When Pd in an interstitial position (Pd(i)) in fluorite calcium difluoride is calculated with r2SCAN, the distance from the Pd atom to its nearest neighbour, F (charge +2) is 2.20 Å, the distance from the Pd atom to its nearest neighbour, F (charge +1) is 2.21 Å and the distance from the Pd atom to its nearest neighbour, Ca (charge -2) is 2.51 Å.